First-principles data

According to LDA, Ca-doped BaTiO3 perovskite (7 Ca replacing Ba per 8 f.u.) (one quasi-random cell, stress-free, space group Pm, pseudocubic axes a ≤ b ≤ c, single domain at 0 K and fixed strain) (remark: the same calculation in r2SCAN+rVV10 missed its lab check; seems to include a switch that may be irreversible; the cell is polar, so this may be a frozen ferroelectric's response) has an a-axis relative permittivity between −1 and +1 MV/cm of 289, an a-axis polarisation induced by a field of 1 MV/cm of 25.53 μC cm⁻² and a stored energy density ∫E dP from 0 to 1 MV/cm along a of 8.69 J/cm³. At the ωB97X-D3(BJ) level, the gas-phase reaction MoCp2 + Si(NH2)4 → MoH(NHSi(NH2)3)Cp2 (second reactant: a molecular model of an amino group; surface modeled: silicon nitride) shows an entropy of reaction at 298 K and 1 bar of -192.4 J/(mol K) and a ΔZPE_rxn of 6.2 kJ mol⁻¹. At the GGA-PBEsol level, a single W adatom on Ta(110) covered by one pseudomorphic Ti layer (remark: not checked against measurements; the program warned about an electronic state; the added element's arrangement is assumed) shows an adatom migration barrier for hopping in the most favorable direction of 0.573 eV and an energy barrier for the exchange mechanism with a surface atom of 0.553 eV. At the LAK on r²SCAN geometries level, a Zn atom (bonded to 4 O; 2.46 Å from the defect) at an O vacancy holding one H (charge +1; as H on metal; the missing O was bonded to 2 In and 2 Zn; nearest metals Zn at 1.8 Å, In at 2.1 Å, In at 2.3 Å, Zn at 2.5 Å and In at 3.1 Å) in amorphous In-Ga-Zn oxide (In:Ga:Zn = 1:1:2) (remark: such values missed their lab check; a learned potential made the glass) shows a nuclear quadrupole coupling constant C_Q of ⁶⁷Zn of 28.4 MHz. At the DD-r²SCAN level, a Si vacancy defect in orthorhombic disilicon dinitride oxide in Cmc2_1 (N↑ − N↓ equivalent to 1 μB at q = +1 and 0 μB at q = 0) shows a (+/0) CTL above the VBM of 2.17 eV and a (+/0) CTL below the CBM of 5.88 eV. According to ωB97X-D3(BJ), gaseous As(NMe2)⁺ (doublet, cation of: (dimethylamido)arsenic) has a R_As–N of 1.721 Å. According to LAK on r²SCAN geometries, a Zn atom (bonded to 4 O; 3.68 Å from the defect) at interstitial H (charge -1; as H on metal; nearest metals Zn at 1.8 Å, Zn at 1.9 Å, In at 2.1 Å, Zn at 2.9 Å and Zn at 3.0 Å) in indium zinc oxide (amorphous, 1 In per 3 Zn) (remark: such values missed their lab check; a learned potential made the glass; usually not the lowest form at this charge) has a nuclear quadrupole coupling constant C_Q of ⁶⁷Zn of 31.2 MHz. According to r²SCAN molecular dynamics, the recoil ejection of Cl from the surface of initially bare Si(100), with buckled dimers (p(2×2)), then modified (added Cl: 13.5 per nm²) (kick along the outward normal to the Cl atom, which has 1 Cl-Si bond to the surface and is outermost, 1.18 nm² cell at 0 K) (remark: this method missed its lab check on differences between elements' cohesive energies; from the kinematics of one elastic head-on hit from behind, so not a sputtering threshold) has a minimum He ion energy needed to transfer the threshold recoil energy of 15.4 eV, a minimum Ne ion energy needed to transfer the threshold recoil energy of 6.05 eV, a minimum Ar ion energy needed to transfer the threshold recoil energy of 5.62 eV, a minimum Kr ion energy needed to transfer the threshold recoil energy of 6.70 eV, a minimum Xe ion energy needed to transfer the threshold recoil energy of 8.36 eV and a knock-on threshold (incident electron energy) of 83.6 keV. According to r²SCAN+rVV10, the removal of one surface atom as Mo(g) on F/Mo(100) with 15.2 F atoms nm⁻² adsorbed on the originally clean surface (in-plane supercell area: 0.79 nm2) (remark: not checked against measurements; an upper bound; r2SCAN+rVV10's magnetism here may be an artefact) has an energy cost of removal at the easiest site found, with any ligands abstracted from the surface of 7.30 eV. According to r²SCAN, an O atom (bonded to 3 Ga; 3.73 Å from the defect) at an O vacancy holding one H (charge -1; as H on metal; the missing O was bonded to 3 Ga; nearest metals Ga at 1.6 Å, In at 1.8 Å, Ga at 2.1 Å, Ga at 3.1 Å and Ga at 3.4 Å) in indium gallium oxide (amorphous, 1 In per 5 Ga) (remark: not checked against measurements; a learned potential made the glass; metals trap two of the electrons, and in HSE06 such forms are almost never as stable as charge +1; without the cell's charged background, about 0.2 eV higher per unit of positive charge; with the core hole its sign may differ) has an initial-state O 1s core-level binding energy shift relative to the O average in the defect-free film of 0.82 eV and a defect-induced initial-state shift in the O 1s binding energy of the same atom of 0.17 eV. According to r²SCAN+rVV10, SiMe3Cl adsorbed on α-cristobalite SiO2(101) with 4.9 F per nm² (coverage 0.61 per nm², intact) has a net Bader charge of the adsorbate of 0.03 e and a vacuum-level change caused by the adsorbate of -0.46 eV. According to HSE, interstitial Zr in m-zirconium oxide (charge +3, spin 1/2, about C1 symmetry, nucleus: Zr with 7 O at 2.01 to 2.36 Å and 1 Zr at 2.57 Å, 2.57 Å from the atom with the most spin) has a site spin magnetisation (Voronoi-cell integration) of 0.334 electrons, an integrated s spin density inside the atomic PAW sphere of 0.027 electrons, a p-projected spin magnetization within the atom's PAW sphere of 0.004 electrons, a d-projected spin magnetization within the atom's PAW sphere of 0.248 electrons and a f component of the site's PAW-sphere spin magnetisation of 0.003 electrons. According to r²SCAN+rVV10, Li-Y co-doped wurtzite ZnO with 4.17% Li and 4.17% Y on the cation sites (single-domain, fully relaxed Zn44Li2Y2O48 supercell, one special quasi-random structure) (remark: not checked against measurements) has a piezoelectric modulus e33 of 1.59 C/m², a piezoelectric modulus e31 of -0.71 C/m², a piezoelectric modulus e15 of -0.52 C/m² and an e31,eff of a substrate-clamped thin film of -1.66 C/m². According to optB88-vdW//rev-vdW-DF2, *CFC(O)O → *CC(O)O + *F over Ru(0001) (remark: the same calculation in rev-vdW-DF2 missed its lab check) has an activation energy from the adsorbed reactant of 0.30 eV. According to HSE06-D3(BJ) on r²SCAN+rVV10 geometries, an antiparallel bilayer of SnSe2 midway between AbC AcB and AbC BaC stacking (at -4% biaxial strain, sites lettered from the bottom, anions in capitals) (remark: not checked against measurements; sensitive to the layer spacing, which this method didn't relax) has a total energy minus that of the AbC AcB-stacked structure of 24.66 meV per unit cell. According to rev-vdW-DF2//r²SCAN+rVV10, MoCl5 adsorbed on a full inhibitor layer of acetic acid (bound by AcOH → C2H3O2* + H*; 3.2 per nm²) on clean C54-TiSi2(001) surface (1.57 nm² periodic slab model) (remark: not checked against measurements; includes a rearrangement of the surface; the slab has a lower form) has an adsorption energy for molecular (undissociated) adsorption, negative if favorable of -1.58 eV. According to HSE06+D3(BJ)//r²SCAN+rVV10, a 6-atom Mo cluster on bare Si0.5Ge0.5(100), with buckled dimers (p(2×2)) (unreacted with the surface) (remark: the same calculation in r2SCAN+rVV10 missed its lab check; may include a change of the surface itself; an atom lies within the surface; a larger cell may hold a lower, longer shape; rests on an intact structure that is metastable against reacting with the surface; the program warned about an electronic state; the flat form isn't level) has an energy of the heaped or upright form less the flat-lying form of -1.77 eV. At the r²SCAN level, a Ga atom (with a share of the trapped electrons; neighbours O at 1.87, 1.89 and 1.94 Å; nearest metal In at 2.95 Å; 1.7 Å from the defect) at an O vacancy (charge 0; the missing O was bonded to 1 In, 1 Ga and 1 Zn; nearest metals In at 1.7 Å, Ga at 1.7 Å, Zn at 2.4 Å, Ga at 3.0 Å and Zn at 3.7 Å) in amorphous InGaZnO4 of low density (4.75 g/cm³) (remark: such values missed their lab check; a learned potential made the glass) shows a ⁷¹Ga C_Q of 16.2 MHz and a quadrupole asymmetry parameter η of 0.69. According to RPBE on rescaled r²SCAN geometries, F trapped at a vacancy of Si in RuSi in Pm-3m (remark: not checked against measurements) has a base-10 logarithm of the number of vacancies per host atom needed to bind half of the fluorine atoms at 100 °C of -38.0, a base-10 logarithm of the number of vacancies per host atom needed to bind half of the fluorine atoms at 400 °C of -21.2 and a base-10 logarithm of the number of vacancies per host atom needed to bind half of the fluorine atoms at 800 °C of -13.5. At the HSE06 ΔSCF on r²SCAN+rVV10 geometries level, a surface Hf atom (bonded to 6 O, and to Br of the adsorbate; 1.9 Å below the adsorbate-free surface's top heavy atom) beside the adsorbed product of the step O-HfBr3* + H2O → O-HfBr2(OH)* + HBr (earlier: HfBr4 binds at O-H and loses Br as HBr) on hydroxylated monoclinic HfO2(-111), with 2.3 terminal OH and 2.3 bridging OH per nm² (coverage 0.76 per nm²) (remark: its lab check passed, but had no case like this; its calibration, in a metal, may not carry over; the product may have lower forms; less sure for a transition metal in a compound) shows an E_B(Hf 4f7/2) (adsorbate-free surface E_vac = 0, calibrated to one experimental line) of 21.47 eV. According to GGA-PBEsol, a surface step running in the [011] direction on the (100) facet with aluminum termination of cubic nickel monoaluminide in Pm-3m (unreconstructed, one layer high, from the vicinal (6 -1 1) surface with terraces 12.2 Å wide, lowest-energy edge termination in PBEsol at midway chemical potentials, whose least coordinated atom is Al with 7 neighbours, with 1 fewer Al atom per period than the crystal and its terraces would have, mean over the Ni atoms with 13 neighbours within 2.98 Å) has a displacement Δz from the ideal bulk site along the outward normal of the vicinal surface of 0.03 Å, an average bond length change relative to bulk of 0.0 % and a centre of gravity of the occupied d states referenced to the Fermi energy of -2.41 eV. According to r²SCAN+rVV10, one Cr atom on free-standing monolayer 1T-HfS2 with one S vacancy in the upper face (where it lands from above, in a periodic sheet of 47 atoms) has a top filled electronic level, measured from the vacuum level on the side where the atom sits of -4.88 eV and an E_LUMO vs. vacuum level on the side with the atom of -4.78 eV. According to PBEsol on rescaled r²SCAN geometries, an isolated [10-10] nanowire with a diameter of 1.23 nm, made of hexagonal tantalum mononitride in P-6m2 (longitudinal transport at 300 K, one 56-atom Ta28N28 unit per period) (remark: not checked against measurements; the k-mesh may miscount a channel) has a ballistic Landauer conductance at μ − E_F = -0.2 eV of 3.38 G₀, a ballistic Landauer conductance at μ − E_F = -0.1 eV of 3.09 G₀, a ballistic Landauer conductance at μ − E_F = +0.1 eV of 3.33 G₀ and a ballistic Landauer conductance at μ − E_F = +0.2 eV of 3.18 G₀. At the PBE0-D3(BJ)//ωB97X-D3(BJ) level, the electron-attachment-induced fragmentation of vapor-phase AlHBr2 into AlHBr⁻ and neutral Br (remark: not checked against measurements) shows a thermochemical onset at 0 K of 2.61 eV. At the ωB97M-V/C-PCM//B3LYP-D4 with no outer waters level, the aqueous equilibrium [Ni(H2O)6]²⁺ + HPO4²⁻ ⇌ [Ni(HPO4)(H2O)5] + H2O (ligand, in any protonation state: phosphate) (remark: the same calculation in ωB97M-V/SMD missed its lab check) shows a base-10 logarithm of the binding constant K at 25 °C of 22.8. At the r²SCAN-D4//ωB97X-D3(BJ) level, the dissociation of CrO2Cl into CrO2 and Cl in the gas phase (remark: not checked against measurements; the double hybrid and the other functionals disagree) shows an energy required to break the bond at T = 0 K of 4.08 eV. At the GGA-PBEsol level, LaAuBi2 in P4/nmm (r2SCAN structure) (remark: without dispersion, so weakly bound layers or chains may lie too far apart) shows a ρλ along the a axis at constant λ of 18.0 ×10⁻¹⁶ Ω m², a (ρ₀λ)_c, constant mean free path of 37.0 ×10⁻¹⁶ Ω m² and a resistivity-mean free path product ρλ in the constant-λ approximation (from the orientationally averaged conductivity) of 21.7 ×10⁻¹⁶ Ω m². At the RPBE//rev-vdW-DF2 level, the reaction Ir(acac)2* + H* → Ir(acac)* + Hacac* on Al/Ir-terminated IrAl(110) (Hacac: acetylacetone (enol), acac: acetylacetonate) (remark: this method puts whole depositions too far uphill) shows an energy change of the surface reaction, each species adsorbed on its own of 0.08 eV. At the transition-state theory with Eckart tunneling on PBE0-D3(BJ)//ωB97X-D3(BJ) level, the gas-phase formation of Ga(CH3O)(CH3)2 and CH4 from Ga(CH3)3 and CH3OH by protonolysis (remark: the same calculation in ωB97M-V missed its lab check on rates) shows a log₁₀ of the rate coefficient in cm³ molecule⁻¹ s⁻¹ at 100 °C in the high-pressure limit of -17.7, a log₁₀ of the rate coefficient in cm³ molecule⁻¹ s⁻¹ at 200 °C in the high-pressure limit of -17.0, a log₁₀ of the rate coefficient in cm³ molecule⁻¹ s⁻¹ at 300 °C in the high-pressure limit of -16.4 and a log₁₀ of the rate coefficient in cm³ molecule⁻¹ s⁻¹ at 400 °C in the high-pressure limit of -16.0. According to r²SCAN+rVV10//rev-vdW-DF2, the reaction CHNH* → HCN* + H* on Si-terminated ZrSi2(021) (axes c < a < b) (remark: the same calculation in rev-vdW-DF2 missed its lab check) has an activation energy from the adsorbed reactant of 1.21 eV. At the scalar-relativistic CCSD(T) level, an isolated pair of neutral Co and Cs atoms (lowest electronic state found, head-on collision, by centre-of-mass energy) (remark: not checked against measurements; less sure, as one determinant describes the pair poorly) shows a turning-point distance for a collision energy of 1 eV of 2.094 Å and a turning-point distance for a collision energy of 3 eV of 1.877 Å. According to LAK on r²SCAN geometries, an O atom (bonded to 2 In, 1 Ga and 1 Zn; 3.74 Å from the defect) at interstitial H (charge +1; as a hydroxyl; nearest metals Ga at 2.4 Å, Zn at 2.5 Å, In at 2.5 Å, Zn at 2.7 Å and In at 2.7 Å) in amorphous phase of In-Ga-Zn-O with 4:2:3 cation stoichiometry (remark: such values missed their lab check; a learned potential made the glass; the sign means little, as η is near 1) has a C_Q(¹⁷O) of -2.13 MHz.